| Crystal | Symmetry | Case | Functional | Remark | Result |
|---|---|---|---|---|---|
| intermetallic CrCo2 | P63/mmc, no. 194 | - | SG4 | - | density of electronic states g(E) within roughly 0.2 eV on either side of the Fermi level 1.106 states/eV per atom; Voigt–Reuss–Hill shear modulus 140.9 GPa; Hill Young's modulus E_H 361.1 GPa; C11 480.7 GPa; C12 206.3 GPa; C13 136.7 GPa |
| YAg2Zn2 | I4/mmm | - | LDA+U+SOC | - | density of electronic states g(E) within roughly 0.2 eV on either side of the Fermi level 0.538 states/eV per atom |
| Sc2SbS | P-6m2, no. 187 | - | HSE06 | - | density of electronic states g(E) within roughly 0.2 eV on either side of the Fermi level 0.369 states/eV per atom; average electron speed at the Fermi level 5.184 10⁵ m/s |
| intermetallic TaNbPt3 | Cmcm, no. 63 | - | r2SCAN-L | doubtful | density of electronic states g(E) within roughly 0.2 eV on either side of the Fermi level 0.644 states/eV per atom |
| TiW2Pt | Ama2 | - | optB88-vdW | - | density of electronic states g(E) within roughly 0.2 eV on either side of the Fermi level 0.951 states/eV per atom |
| intermetallic MoCu6Al | P4/mmm, no. 123 | using the MoNi6Al cell parameters | r2SCAN+rVV10 | - | density of electronic states g(E) within roughly 0.2 eV on either side of the Fermi level 0.610 states/eV per atom |
| TaSiAs | P4/nmm | - | MS2 | - | density of electronic states g(E) within roughly 0.2 eV on either side of the Fermi level 0.240 states/eV per atom |
| Zr3VN2 | Amm2 | - | TPSS | - | density of electronic states g(E) within roughly 0.2 eV on either side of the Fermi level 0.563 states/eV per atom |
| intermetallic Sc2AgSn | Fm-3m, no. 225 | - | LDA | - | density of electronic states g(E) within roughly 0.2 eV on either side of the Fermi level 1.124 states/eV per atom; average electron speed at the Fermi level 1.835 10⁵ m/s |
| Ti2TaMo3 | Cmmm | - | PBEsol | - | density of electronic states g(E) within roughly 0.2 eV on either side of the Fermi level 1.462 states/eV per atom; Voigt–Reuss–Hill shear modulus 37.01 GPa; Hill Young's modulus E_H 104.7 GPa; isotropic Poisson ratio (VRH) 0.414; polycrystalline longitudinal sound velocity 5.034 km s⁻¹; transverse sound velocity v_t of the polycrystalline aggregate 1.927 km s⁻¹ |
| MoSn2Se6 (molybdenum tin selenide) | C2/m, no. 12 | - | r2SCAN+rVV10 | - | density of electronic states g(E) within roughly 0.2 eV on either side of the Fermi level 0.285 states/eV per atom; spin polarisation in the vicinity of the Fermi level 63.99 %; largest atomic spin magnetic moment 1.602 μ_B |
| Nb3SeS5 | R3 | - | optPBE-vdW | - | density of electronic states g(E) within roughly 0.2 eV on either side of the Fermi level 0.630 states/eV per atom |
| RhIn6 | P4/mmm | - | HSE06 | - | density of electronic states g(E) within roughly 0.2 eV on either side of the Fermi level 0.411 states/eV per atom |
| TaWAl2 | Pm | - | WC | - | density of electronic states g(E) within roughly 0.2 eV on either side of the Fermi level 0.395 states/eV per atom; average electron speed at the Fermi level 5.304 10⁵ m/s |
| C15 Co2Ti | - | under biaxial strain of +3% in the (110) plane | r2SCAN | - | density of electronic states g(E) within roughly 0.2 eV on either side of the Fermi level 1.423 states/eV per atom; strain-induced change in total energy 26.59 meV atom⁻¹; mean in-plane stress (negative in compression) 11.19 GPa |
| Sn3SeS | Cmcm | - | r2SCAN | - | density of electronic states g(E) within roughly 0.2 eV on either side of the Fermi level 0.312 states/eV per atom |